Simulation summary

When CO2 (Pnma) is calculated with HSE06+D3, the a-axis lattice constant is 9.186 angstrom, the unit-cell edge length c is 3.779 angstrom, the mass density is 1.591 g/cm3 and the mean NN distance is 1.162 angstrom. When CO2 (solid, Pa-3) is measured, the density is 1.56 g/cm³ (solid).
We ran HISS+SOC on intermetallic MgTaRu<sub>2</sub> (P4/mmm) and found that its cell volume per atom is 15 Å³/atom.
We ran BLYP on LaYNi2Ge4 (Amm2) (+1.5% biaxial strain in the (001) plane) and found that its calculated energy band gap is 0.0 eV.
We ran MVS on Ni2PdSn2 (P3m1) (+1.5% biaxial strain in the (0001) plane) and found that its calculated energy band gap is 0.0 eV.
When Cs2BaF4 (I4/mmm) is calculated with HSE06 (remark: doubtful: it includes the strain energy of another functional's geometry), the enthalpy of formation is -3.2 eV atom⁻¹.
We ran PBEsol+DMFT on intermetallic Mn<sub>2</sub>Ir<sub>3</sub>Zn (P4/mmm) (lattice fixed to that of W<sub>2</sub>Ir<sub>3</sub>Zn) and found that its max. long-lived d moment (PM state) is 2.913 μB and its highest instantaneous on-site magnetic moment of the d electrons is 3.245 μB.
When PbSbNO<sub>2</sub> (P4/mmm) is calculated with CHGNet 0.3.0 (machine-learned potential) (remark: without LO-TO splitting), the highest-frequency Γ mode without LO–TO splitting is 555 cm⁻¹.
When As<sub>4</sub>GeS<sub>8</sub> (F-43m) is calculated with rSCAN, the directional harmonic mean hole mass ⟨1/m<sub>h</sub>*⟩⁻¹ is 0.664 mₑ and the median of the energy distribution of optical transitions is 3.775 eV.
We ran PET-OMat-S (machine-learned potential) on intermetallic Ti<sub>2</sub>ZnGa (P4/mmm) (biaxial ε<sub>∥</sub> = +2.4%, (001) plane) and found that its cell volume per atom is 16 Å³/atom.
When LiBa<sub>2</sub>O<sub>6</sub>I (Fm-3m) is calculated with PBEsol (remark: doubtful), the directional harmonic mean hole mass ⟨1/m<sub>h</sub>*⟩⁻¹ is 1.523 mₑ.
We ran r2SCAN on intermetallic Co<sub>5</sub>Ti<sub>6</sub> (Immm) and found that its enthalpy of formation is -0.2 eV atom⁻¹.
When Ba<sub>2</sub>Au<sub>5</sub>Sb<sub>2</sub>As (P-4m2) is calculated with rSCAN (remark: doubtful), the DOS within ~0.2 eV of E<sub>F</sub> is 0.268 states/eV per atom.
We ran LDA on perovskite-type Mn<sub>4</sub>C ([001] axis strained uniaxially by +2.4%) (remark: doubtful: the run may have ended in a false, metastable or unconverged electronic or spin state) and found that its magnetic moment per atom is 0.0 μB/atom.
We ran HSE06+D3(BJ) on SnVS<sub>4</sub> (tin vanadium sulfide) (P-3m1) and found that its magnetic moment per atom is 0.2 μB/atom.
When intermetallic Ta<sub>2</sub>Mo<sub>5</sub> (C2/m) is calculated with PBEsol, the min. optical phonon freq. at Γ (imag. as negative) is 111.5 cm⁻¹.
When WTi2S6 (C2/m) is calculated with HLE17, the DOS within ~0.2 eV of E<sub>F</sub> is 0.557 states/eV per atom.